crystal & space group & functional & result \\
\hline
Pd6Cu5Bi & Cmmm & DFT-r2SCAN & ħω_p (intraband, unscreened) 4.88 eV; lowest principal unscreened plasma frequency 4.24 eV; Q_LSP (−ε′/ε″) at 633 nm 0.35; α_s (opaque sample) 35 %; VLT (10 nm film) 24 %; width of the hyperbolic region 0.00 eV \\
PuCdMg2O6 & R3 & r2SCAN shifted to the HSE06 gap & refractive index n (λ → ∞) 2.11; ε_inf 4.47; refractive index at 589 nm 2.21; Δn(λ → ∞) 0.039; birefringence Δn at 589 nm 0.050; direct optical absorption onset E_onset at 1 μm⁻¹ 2.60 eV \\
SnNi2Zr2 & Cmmm & DFT-r2SCAN & average QTAIM charge of Zr 1.49 e; average QTAIM charge of Ni -1.10 e; average QTAIM charge of Sn -0.77 e \\
Cd2PbRb2Se4 & C2/m & r2SCAN+rVV10 & NN Cd–Se separation 2.58 angstrom; NN Pb–Se separation 3.08 angstrom; NN Rb–Se separation 3.50 angstrom \\
InRh2Ta2Sb & I-42d & DFT-r2SCAN & modulus of rigidity 72.7 GPa; Young's modulus (Y) 192 GPa; Poisson ratio (ν) 0.32; ρ_calc 11.5 g/cm3; bulk modulus 178 GPa; universal anisotropy index (5G_V/G_R + K_V/K_R − 6) 0.03 \\
HgGeS3 & P-1 & r2SCAN+rVV10 & volume per atom 24 Å³/atom \\
Bi2LuNaCs2 & Ibam & r2SCAN+rVV10 & VB1–VB2 splitting 0.53 eV \\
Pt3YCa2 & Cmmm & DFT-r2SCAN & NN Y–Pt separation 2.92 angstrom; NN Ca–Pt separation 2.99 angstrom \\
NpBa2S6 & P42/nmc & r2SCAN+rVV10 & depth of the opposite-spin VBM below the overall VBM 0.26 eV; spin splitting between the conduction band edges 0.57 eV \\
ZnBa2As2 & Ibam & r2SCAN+rVV10 & second-order elastic constant C44 14.2 GPa; second-order elastic constant C55 21.0 GPa; second-order elastic constant C66 19.0 GPa \\
ZrBa2Se4 & P21/m & r2SCAN+rVV10 & average QTAIM charge of Ba 1.48 e; average QTAIM charge of Zr 1.88 e; average QTAIM charge of Se -1.21 e \\
AlInHg2Cl4 & Cm & r2SCAN+rVV10 & m_h* (2° from a) 0.081 m0; hole effective mass along the b axis 0.27 m0; m_h* (2° from c*) 5.9 m0 \\